First-principles data

TaPbSe2 (tantalum lead selenide) (#187), (11-20) surface plane, 3.4 Å thin film; DFT-PBE (remark: doubtful); mean density of states in a window of roughly ±0.2 eV centred on E_F: 0.584 states/eV per atom
Ti-Al compound TiAl2 (#65); DFT (LDA); mean density of states in a window of roughly ±0.2 eV centred on E_F: 0.440 states/eV per atom
1T''-niobium ditelluride; DFT-PBEsol; mean density of states in a window of roughly ±0.2 eV centred on E_F: 0.402 states/eV per atom
CaNiZnP2 (I-4m2); DFT-PBEsol; mean density of states in a window of roughly ±0.2 eV centred on E_F: 0.453 states/eV per atom